Computed values

Q: What does WC give for tantalum molybdenum nitride (TaMoN2) in Cmc2_1, #36 (remark: doubtful: it includes the strain energy of another functional's geometry)?
A: The ΔE_f is -1.15 eV atom⁻¹.

Task: estimate the DFT (r2SCAN) result for the Cu-Al compound CuAl in Pmma, #51 (on the lattice of AgAl).
Answer: DOS within ~0.4 eV of E_F 0.260 states/eV per atom and ω_max(Γ) of the simulation cell 181.2 cm-1